Computed values

polar orthorhombic (Pca21) Hf0.5Zr0.5O2 with Ca on 6.25% of the cation sites and compensating vacancies on 3.12% of the O sites, clamped to the polar phase's (111) plane at -2% biaxial strain, in its own lowest orientation, one quasi-random Hf15Zr15Ca2O62 cell; r2SCAN+rVV10; Bader charge of Ca (average) 1.58 e; Bader charge of Hf (average) 2.72 e; Bader charge of Zr (average) 2.68 e; Bader charge of O (average) -1.36 e